DFT results

Q: What does rev-vdW-DF2 give for RuCl2(CO)2* dissociation into RuCl2(CO)* and CO* on I-precovered Ru(0001) (4.9 I/nm²) (supercell area of 1.02 nm²) (remark: the barrier may be too low, as DFT didn't follow the whole path)?
A: The breaking Ru-C bond distance at the TS is 2.91 Å, the transition-state imaginary-mode wavenumber with immobile slab atoms, sign dropped is 156 1/cm, the Q_ads^TS (Bader, net) is -0.97 e and the ZPE correction to Ea,fwd is -0.05 eV.